Formula & Symmetry & Theory & Result \\
\hline
monoclinic Na$_6$Ni$_3$MnSb$_2$O$_{12}$ & P2, monoclinic & r2SCAN+U & calculated density 5.04 g/cc; energy above the convex hull of competing phases 4 meV atom⁻¹ \\
LuTiTaO6 & P21/c & r2SCAN meta-GGA & crystal elongation from the Wulff construction 1.06; particle flatness (Wulff model) 1.12; proportion of the equilibrium particle surface occupied by the dominant facet type 20 %; average surface energy of the equilibrium crystal shape 1.299 J m-2; ΔE$_f$ (5 nm particle) -3.345 eV atom⁻¹; sphericity of the Wulff shape 0.96 \\